First-principles data

Crystal	Symmetry	Case	Functional	Result
GeSiO4	P21/c	(010) surface, 8.6 Å film	PBEsol	surface formation energy 1.16 J/m²
Sn2GeSTe2	P3m1	-	MACE-MPA-0 (machine-learned potential)	softest optical mode frequency at q = 0 (negative if unstable) 47.54 cm-1
Li2Mo6P3Cl3	Pm	-	PBE+D3(BJ)	average interlayer spacing 6.919 Å
KNaMg2F6	P4/mmm	oxygen atom occupying a fluorine lattice site (2-fold site), 16.7% O	mBJ	M_tot per cell 1 μB; maximum local spin moment 0.903 μB
TaMoN2	P-6	-	PET-OMat-S (machine-learned potential)	average volume per atom 11.2 Å³ per atom
AgSe	F-43m	neutral selenium on the silver site, 32-atom cell, Se-rich	PBE+D4	E_f 0.16 eV
GaBO2S	Ima2	(010) surface, 9.0 Å film	PBEsol	surface formation energy 0.47 J/m²
Ga3Al3P5As	P3m1	-	PBEsol	cell parameter a 3.870 Å; c 19.13 Å
TaWSe4	Cm	nanosheet, 2 layers	PBEsol	density of states N(E) averaged over approximately EF ± 0.2 eV 0.546 states/eV per atom
SrCaMg2O8	P-1	-	MACE-MPA-0 (machine-learned potential)	bulk modulus 108 GPa
Pt3SSe5	Cm	antimony atom occupying a selenium lattice site (site 5 of 5), 1 in 15	rev-vdW-DF2	density of states N(E) averaged over approximately EF ± 0.4 eV 0.280 states/eV per atom
SrCuO2	Cmcm	-	MACE-MPA-0 (machine-learned potential)	heat of formation -1.86 eV/atom